Calculated properties

- Mo2C [Pbcn], interstitial B, most stable site, B next to 6 Mo and 2 C: r²SCAN B vibrational energy ħω (lowest of three modes, frozen host lattice) 78 meV, energy quantum of the second-highest of the three localised boron vibrations with the host held fixed 81 meV, highest vibrational mode energy ħω of B (host atoms fixed) 82 meV
- Ta2N [P-31m], interstitial B, most stable site, B takes a site of N and pushes that atom out, B next to 6 Ta, host N displaced off the lattice sites: r²SCAN B vibrational energy ħω (lowest of three modes, frozen host lattice) 90 meV, energy quantum of the second-highest of the three localised boron vibrations with the host held fixed 90 meV, highest vibrational mode energy ħω of B (host atoms fixed) 94 meV